gaseous Rh(hfac)(CO)2⁺, doublet, cation of: dicarbonyl(hexafluoroacetylacetonato)rhodium / ωB97X-D3(BJ) / Hirshfeld charge of the rhodium atom 0.62 e / Hirshfeld charge on the hexafluoroacetylacetonato ligand -0.05 e / charge per CO ligand (Hirshfeld) 0.22 e / Hirshfeld spin density on Rh 0.97 / Hirshfeld spin population on the hexafluoroacetylacetonato ligand 0.02 / Hirshfeld spin density on each carbonyl ligand 0.00
gaseous Rh(hfac)(C2H4)⁻, doublet, anion of: (ethylene)(hexafluoroacetylacetonato)rhodium / ωB97X-D3(BJ) / Hirshfeld charge of the rhodium atom 0.12 e / Hirshfeld charge on the hexafluoroacetylacetonato ligand -0.70 e / net charge on the bound ethylene molecule from Hirshfeld population analysis -0.43 e / Hirshfeld spin density on Rh 0.92 / Hirshfeld spin population on the hexafluoroacetylacetonato ligand 0.04 / Hirshfeld spin population on the ethylene ligand 0.05
gaseous RhF(CO)3, name: tricarbonylfluororhodium / ωB97X-D3(BJ) / Hirshfeld charge of the rhodium atom 0.25 e / Hirshfeld charge of the fluorine atom -0.39 e / lowest net charge of one carbonyl ligand from Hirshfeld population analysis -0.05 e / most positive Hirshfeld charge on a single CO ligand 0.09 e
gaseous Rh(acac)(C2H4)⁻, doublet, anion of: (acetylacetonato)(ethylene)rhodium / ωB97X-D3(BJ) / Hirshfeld charge of the rhodium atom 0.16 e / net Hirshfeld charge on the acetylacetonato ligand -0.63 e / net charge on the bound ethylene molecule from Hirshfeld population analysis -0.53 e / Hirshfeld spin density on Rh 0.93 / Hirshfeld spin population on the acetylacetonato ligand 0.03 / Hirshfeld spin population on the ethylene ligand 0.05
gaseous RhCp(cod)⁻, doublet, anion of: (1,5-cyclooctadiene)(cyclopentadienyl)rhodium / ωB97X-D3(BJ) (remark: the ion is at best metastable) / Hirshfeld charge of the rhodium atom 0.32 e / charge on the Cp moiety from Hirshfeld population analysis -0.61 e / Hirshfeld charge on the 1,5-cyclooctadiene ligand -0.71 e / Hirshfeld spin density on Rh 0.71 / sum of Hirshfeld atomic spin populations over the Cp ligand 0.17 / Hirshfeld spin population on the 1,5-cyclooctadiene ligand 0.11
gaseous RhOCl⁺, doublet, cation of: chlorooxorhodium / ωB97X-D3(BJ) (remark: a ground state's spin is unsure) / Hirshfeld charge of the rhodium atom 1.00 e / Hirshfeld charge of the oxygen atom -0.03 e / Hirshfeld charge of the chlorine atom 0.03 e / Hirshfeld spin density on Rh 0.38 / Hirshfeld spin density on O 0.67 / Hirshfeld spin density on Cl -0.04
gaseous Rh(OMe)2⁻, triplet, rearranged, anion of: dimethoxorhodium / ωB97X-D3(BJ) / Hirshfeld charge of the rhodium atom 0.03 e / Hirshfeld spin density on Rh 1.72
gaseous Rh(OMe)3⁻, doublet, anion of: trimethoxorhodium / ωB97X-D3(BJ) / Hirshfeld charge of the rhodium atom 0.33 e / least positive Hirshfeld partial charge on a methoxide ligand -0.46 e / maximum methoxo ligand charge (Hirshfeld) -0.41 e / Hirshfeld spin density on Rh 0.80 / lowest sum of Hirshfeld atomic spin populations over one methoxido ligand -0.01 / maximum Hirshfeld spin population on a single methoxide ligand 0.10
gaseous Rh(OAc)3, name: tris(acetato)rhodium / ωB97X-D3(BJ) / Hirshfeld charge of the rhodium atom 0.58 e / Hirshfeld charge on each acetato ligand -0.19 e
gaseous RhH(CO)⁻, doublet, anion of: carbonylhydridorhodium / ωB97X-D3(BJ) / Hirshfeld charge of the rhodium atom -0.30 e / Hirshfeld charge of the hydrogen atom -0.32 e / net Hirshfeld charge on coordinated CO -0.38 e / Hirshfeld spin density on Rh 1.07 / Hirshfeld spin density on H 0.00 / spin population (Hirshfeld) of coordinated CO -0.07
gaseous RhF2(OH), name: difluoro(hydroxo)rhodium / ωB97X-D3(BJ) / Hirshfeld charge of the rhodium atom 0.68 e / Hirshfeld net atomic charge on each fluorine -0.28 e / Hirshfeld charge of the hydroxo ligand -0.11 e / Hirshfeld spin density on Rh 1.48 / Hirshfeld spin population on each F atom 0.18 / Hirshfeld spin population of the OH ligand 0.17
gaseous RhCp(C4H6), name: (butadiene)(cyclopentadienyl)rhodium / ωB97X-D3(BJ) / Hirshfeld charge of the rhodium atom 0.34 e / charge on the Cp moiety from Hirshfeld population analysis -0.13 e / Hirshfeld charge on the butadiene ligand -0.20 e
gaseous Rh(CO)⁺, triplet, cation of: carbonylrhodium / ωB97X-D3(BJ) / Hirshfeld charge of the rhodium atom 0.81 e / net Hirshfeld charge on coordinated CO 0.19 e / Hirshfeld spin density on Rh 1.94 / spin population (Hirshfeld) of coordinated CO 0.06
gaseous Rh(PMe3)⁺, triplet, cation of: (trimethylphosphine)rhodium / ωB97X-D3(BJ) / Hirshfeld charge of the rhodium atom 0.49 e / Hirshfeld charge on the trimethylphosphine ligand 0.51 e / Hirshfeld spin density on Rh 1.89 / net spin population on the trimethylphosphane ligand from Hirshfeld partitioning 0.10
gaseous Rh(hfac), name: (hexafluoroacetylacetonato)rhodium / ωB97X-D3(BJ) (remark: a ground state's spin is unsure) / Hirshfeld charge of the rhodium atom 0.43 e / Hirshfeld charge on the hexafluoroacetylacetonato ligand -0.43 e / Hirshfeld spin density on Rh 1.87 / Hirshfeld spin population on the hexafluoroacetylacetonato ligand 0.13
gaseous Rh(NMe2)2⁻, singlet, anion of: bis(dimethylamido)rhodium / ωB97X-D3(BJ) (remark: a ground state's spin is unsure) / Hirshfeld charge of the rhodium atom -0.07 e / stockholder (Hirshfeld) charge on each dimethylamido ligand -0.47 e
gaseous RhF(OH)⁻, triplet, anion of: fluoro(hydroxo)rhodium / ωB97X-D3(BJ) / Hirshfeld charge of the rhodium atom -0.10 e / Hirshfeld charge of the fluorine atom -0.47 e / Hirshfeld charge of the hydroxo ligand -0.43 e / Hirshfeld spin density on Rh 1.76 / Hirshfeld spin density on F 0.10 / Hirshfeld spin population of the OH ligand 0.13
gaseous RhF(CO)3⁻, doublet, anion of: tricarbonylfluororhodium / ωB97X-D3(BJ) / Hirshfeld charge of the rhodium atom 0.11 e / Hirshfeld charge of the fluorine atom -0.50 e / lowest net charge of one carbonyl ligand from Hirshfeld population analysis -0.25 e / most positive Hirshfeld charge on a single CO ligand -0.18 e / Hirshfeld spin density on Rh 0.39 / Hirshfeld spin density on F 0.06
gaseous Rh(OAc)2, name: bis(acetato)rhodium / ωB97X-D3(BJ) / Hirshfeld charge of the rhodium atom 0.52 e / Hirshfeld charge on each acetato ligand -0.26 e / Hirshfeld spin density on Rh 0.97 / Hirshfeld spin population on each acetato ligand 0.01
gaseous RhBr(CO)3, name: bromotricarbonylrhodium / ωB97X-D3(BJ) / Hirshfeld charge of the rhodium atom 0.18 e / Hirshfeld charge of the bromine atom -0.29 e / lowest net charge of one carbonyl ligand from Hirshfeld population analysis -0.02 e / most positive Hirshfeld charge on a single CO ligand 0.07 e
gaseous RhMeCl⁻, triplet, anion of: chloro(methyl)rhodium / ωB97X-D3(BJ) / Hirshfeld charge of the rhodium atom -0.02 e / Hirshfeld (stockholder) charge of the coordinated methyl group -0.44 e / Hirshfeld charge of the chlorine atom -0.55 e / Hirshfeld spin density on Rh 1.87 / methyl Hirshfeld spin population 0.06 / Hirshfeld spin density on Cl 0.07
gaseous RhBr3, name: rhodium tribromide / ωB97X-D3(BJ) (remark: a ground state's spin is unsure) / Hirshfeld charge of the rhodium atom 0.37 e / Hirshfeld net atomic charge on each bromine -0.12 e
gaseous RhCp(C2Me2)⁺, doublet, cation of: (2-butyne)(cyclopentadienyl)rhodium / ωB97X-D3(BJ) / Hirshfeld charge of the rhodium atom 0.43 e / charge on the Cp moiety from Hirshfeld population analysis 0.33 e / Hirshfeld charge on the 2-butyne ligand 0.24 e / Hirshfeld spin density on Rh 0.64 / sum of Hirshfeld atomic spin populations over the Cp ligand 0.23 / Hirshfeld spin population on the 2-butyne ligand 0.13
gaseous RhOCl2⁺, triplet, cation of: dichlorooxorhodium / ωB97X-D3(BJ) (remark: a ground state's spin is unsure) / Hirshfeld charge of the rhodium atom 0.78 e / Hirshfeld charge of the oxygen atom -0.05 e / Hirshfeld net atomic charge on each chlorine 0.14 e / Hirshfeld spin density on Rh 0.93 / Hirshfeld spin density on O 0.50 / Hirshfeld spin population on each Cl atom 0.28
gaseous Rh(EtCp)⁺, doublet, cation of: (ethylcyclopentadienyl)rhodium / ωB97X-D3(BJ) / Hirshfeld charge of the rhodium atom 0.54 e / Hirshfeld group charge of the ethyl-substituted Cp ligand 0.46 e / Hirshfeld spin density on Rh 0.78 / Hirshfeld spin population on the ethylcyclopentadienyl ligand 0.22
gaseous RhOF2⁻, triplet, anion of: difluorooxorhodium / ωB97X-D3(BJ) / Hirshfeld charge of the rhodium atom 0.36 e / Hirshfeld charge of the oxygen atom -0.46 e / minimum Hirshfeld charge on a single F atom -0.47 e / most positive F net atomic charge by Hirshfeld partitioning -0.42 e / Hirshfeld spin density on Rh 1.25 / Hirshfeld spin density on O 0.61
gaseous RhOI2⁻, triplet, anion of: diiodooxorhodium / ωB97X-D3(BJ) / Hirshfeld charge of the rhodium atom 0.21 e / Hirshfeld charge of the oxygen atom -0.33 e / Hirshfeld net atomic charge on each iodine -0.44 e / Hirshfeld spin density on Rh 1.11 / Hirshfeld spin density on O 0.75 / Hirshfeld spin population on each I atom 0.07
gaseous RhCp(C4H6)⁺, doublet, cation of: (butadiene)(cyclopentadienyl)rhodium / ωB97X-D3(BJ) / Hirshfeld charge of the rhodium atom 0.45 e / charge on the Cp moiety from Hirshfeld population analysis 0.27 e / Hirshfeld charge on the butadiene ligand 0.28 e / Hirshfeld spin density on Rh 0.51 / sum of Hirshfeld atomic spin populations over the Cp ligand 0.26 / Hirshfeld spin population on the butadiene ligand 0.23
gaseous Rh(C2H4)(CO)⁺, singlet, cation of: carbonyl(ethylene)rhodium / ωB97X-D3(BJ) (remark: a ground state's spin is unsure) / Hirshfeld charge of the rhodium atom 0.61 e / net charge on the bound ethylene molecule from Hirshfeld population analysis 0.24 e / net Hirshfeld charge on coordinated CO 0.15 e
gaseous RhOBr2⁺, triplet, cation of: dibromooxorhodium / ωB97X-D3(BJ) / Hirshfeld charge of the rhodium atom 0.66 e / Hirshfeld charge of the oxygen atom -0.07 e / Hirshfeld net atomic charge on each bromine 0.21 e / Hirshfeld spin density on Rh 0.84 / Hirshfeld spin density on O 0.47 / Hirshfeld spin population on each Br atom 0.34
gaseous Rh(O)H2⁺, triplet, rearranged, cation of: dihydridooxorhodium / ωB97X-D3(BJ) / Hirshfeld charge of the rhodium atom 0.88 e / Hirshfeld charge of the oxygen atom -0.06 e / Hirshfeld net atomic charge on each hydrogen 0.09 e / Hirshfeld spin density on Rh 1.04 / Hirshfeld spin density on O 0.95 / Hirshfeld spin population on each H atom 0.00
gaseous RhMe(CO)⁻, doublet, anion of: carbonyl(methyl)rhodium / ωB97X-D3(BJ) / Hirshfeld charge of the rhodium atom -0.10 e / Hirshfeld (stockholder) charge of the coordinated methyl group -0.50 e / net Hirshfeld charge on coordinated CO -0.39 e / Hirshfeld spin density on Rh 1.06 / methyl Hirshfeld spin population 0.01 / spin population (Hirshfeld) of coordinated CO -0.07